Computed values

compound; space group; system; method; remark; result
alpha-Al₂O₃; R3̄c, rhombohedral; C_Al defect, net magnetization 2 μB (q = +3), 1 μB (q = +2); r²SCAN; one charge would lose its carrier to a band; "ΔQ in the one-dimensional configuration coordinate diagram (+3/+2) 1.21 amu^½ Å; largest single-atom relaxation between charge states +3 and +2 0.10 Å"
second saddle point on the path by which F⁻ cleaves the Ge–Si bond of the SiGe model compound GeH₂F-SiH₃ in water; -; "3 further explicit waters, etchant at 1 mol/L, direct path with no adduct; at this point: H transfer"; B3LYP-D4/C-PCM; -; "Ge(central)–Si(leaving) bond length 4.386 Å; imaginary frequency (absolute value) 1007 cm-1"
ZnO, layered hexagonal, buckling suppressed by constraint, Al dopant on 8.33% and compensating V_cation on 4.17% of cation sites; -; no applied stress, one SQS realization with cell contents Zn₄₂Al₄O₄₈; PBEsol; -; "unit-cell edge length a 3.399 Å; c lattice parameter 4.434 Å"
the gas-phase dissociative electron attachment e⁻ + SbMe2(NHtBu) → SbMe2 + NHtBu⁻; -; -; PBE0-D3(BJ)//ωB97X-D3(BJ); not checked against measurements; 0 K thermochemical limit for the reaction 1.84 eV
amorphous oxide of In and Ga in the atomic ratio 1:5; -; "Ga atom (bonded to 4 O; 3.45 Å from the defect) at an O vacancy holding one H (charge -1; as H on metal; the missing O was bonded to 3 Ga; nearest metals Ga at 1.8 Å, Ga at 1.8 Å, Ga at 2.6 Å, Ga at 3.4 Å and Ga at 3.5 Å)"; LAK on r2SCAN geometries; "such values missed their lab check; a learned potential made the glass; metals trap two of the electrons, and in HSE06 such forms are almost never as stable as charge +1; includes a lasting rearrangement of the glass"; ⁷¹Ga quadrupolar coupling constant C_Q 28.8 MHz
freestanding Hf₀.₅Zr₀.₅O₂ membrane with (101) faces and 6 cation layers, derived from the tetragonal P42/nmc polymorph; -; indexed with a 3.6 × 3.6 × 5.2 Å unit cell, Hf and Zr alternating plane by plane, unpassivated faces, 1 Zn at Hf sites plus 1 vacant O site per 45 Å² cell, dopants in the outermost cation layer; r2SCAN on r2SCAN+rVV10 geometries; "not checked against measurements; the doped film is only metastable"; "doping energy with wurtzite ZnO as Zn reservoir and monoclinic HfO₂ as product phase 0.379 eV per Zn; ΔE_vac(doped) − ΔE_vac(undoped) with ΔE_vac taken as dopant-side face minus far face -0.06 eV"
Pca2_1 HfO₂ (001) slab in vacuum (6 cation layers); -; c is the polar axis, 1 O per 26 Å² exchanged for F on each surface (2 F per O), faces assigned from the as-cleaved polarization; HSE06 on r2SCAN+rVV10 geometries; "not checked against measurements; the film left that phase as it relaxed, and what it became depends on the search; rough, as the bare film leaves this phase"; substitution energy per O replaced with 2 F, relative to the clean slab, with HF as reactant and H₂O as by-product (negative if exothermic) -2.620 eV
reaction Pt(MeCp)* + O* → Pt(cyclo[C(CH2)CHCHCHCH])* + OH* on Pt(111); -; -; harmonic transition-state theory on rev-vdW-DF2; "this method missed its lab check on barriers; the barrier may be too low, as DFT didn't follow the whole path"; "log10 of the forward reaction rate per site in s⁻¹ at unit coverages and 200 °C 2.9; log10 of the forward reaction rate per site in s⁻¹ at unit coverages and 300 °C 4.6; log10 of the forward reaction rate per site in s⁻¹ at unit coverages and 400 °C 5.7"
HF-induced Hf–N bond rupture in the oxidized hafnium nitride surface model Hf(OH)₃-NH₂ under aqueous conditions; -; explicit solvation by 3 further H2O, 1 mol dm⁻³ etchant, mechanism in which the metal first coordinates the new ligand; r2SCAN-D4/SMD//B3LYP-D4; "this method missed its lab check; the change with temperature is unreliable; the metal has fewer neighbors than in many solids, so may react far more easily than its film; the metal may hold too few waters; ωB97M-V's barriers on metals are below measured ones"; log10 of the per-bond transition state theory rate in s⁻¹ at 80 °C in 1 M etchant 5.2
an O vacancy in amorphous In-Ga-Zn oxide (In:Ga:Zn = 2:1:2); -; mean over samples; HSE06 (relaxed in HSE06) + transition-state theory with r2SCAN prefactors; "a learned potential made the glass; not checked against measurements"; base-10 logarithm of the defect diffusivity in cm²/s at 100 °C in the +2 charge state -20.9
In-Ga-Zn oxide (amorphous, 4:1:1 metal atomic ratio); -; "In atom (bonded to 6 O; 3.21 Å from the defect) at interstitial H (charge -1; as a hydroxyl; nearest metals In at 2.6 Å, In at 2.7 Å, In at 2.8 Å, Zn at 3.2 Å and In at 3.2 Å)"; r²SCAN; "not checked against measurements; a learned potential made the glass; it may ionize in a larger cell; metals trap two of the electrons, and in HSE06 such forms are almost never as stable as charge +1; without the cell's charged background, about 0.2 eV higher per unit of positive charge; with the core hole its sign may differ"; "initial-state indium 1s core-electron binding energy minus its mean value in the film without defects -0.56 eV; initial-state ΔBE(In 1s) vs. the same atom without the defect -0.13 eV"
bare Ge(100) in the p(2×2) buckled-dimer reconstruction; -; "C atom (in C4H10N; bonded to 2 H, N and C; one of 2 alike) of the adsorbed product of the step SiH2(NEt2)2 → SiH2(NEt2)* + NEt2*, surface coverage 0.78 nm⁻²"; r2SCAN ΔSCF on r2SCAN+rVV10 geometries; "its lab check passed, but had no case like this; the product may have lower forms"; C 1s BE (vs. E_vac of the adsorbate-free surface, one-point calibration to experiment) 290.17 eV
Mo; Im3̄m, cubic; periodically ordered alloy containing 1 Rh_Mo per 16 Mo lattice sites, charge-neutral Mo₁₅Rh cell with Pm-3m symmetry, uniaxial tensile loading along [100], all other stress components relaxed to zero; r²SCAN; -; "[010] lateral strain at a longitudinal tensile strain of 12.5% -3.7 %; [010] lateral strain at a longitudinal tensile strain of 13.8% -4.2 %; [010] lateral strain at a longitudinal tensile strain of 15% -4.7 %"
transition state for diffusion of H into the ferromagnetic Co(0001) surface; -; Γ_H = 10.5 nm⁻² (5 atoms per cell), only the most weakly bound adatom displaced, between the most stable site 0–2.15 Å deep and the most stable site 2.15–4.3 Å deep; rev-vdW-DF2; -; "frequency ν of the softer of the two H vibrations perpendicular to the diffusion path, host held fixed 1476 cm-1; H local vibrational mode (LVM) frequency, higher of two normal to the migration path, host frozen 1674 cm-1"
c-[C(CHCH₃)CHCHCHCH] adsorbed on NiAl(100) with Al termination; -; -; optB88-vdW//rev-vdW-DF2; the same calculation in rev-vdW-DF2 missed its lab check on binding energies; "harmonic ΔG_ads at 200 °C, 10 Pa -1.93 eV; harmonic ΔG_ads at 300 °C, 10 Pa -1.64 eV; harmonic ΔG_ads at 400 °C, 10 Pa -1.34 eV"
In-Ga-Zn oxide (amorphous, 2:1:3 metal atomic ratio); -; "Ga atom (bonded to 5 O; 3.99 Å from the defect) at an O vacancy holding one H (charge +1; as H on metal; the missing O was bonded to 1 Ga and 2 Zn; nearest metals Ga at 1.8 Å, Zn at 1.9 Å, Zn at 2.1 Å, Zn at 2.9 Å and Ga at 3.3 Å)"; HSE06 on r2SCAN geometries; "such values missed their lab check; a learned potential made the glass"; ⁷¹Ga quadrupolar coupling constant C_Q 18.4 MHz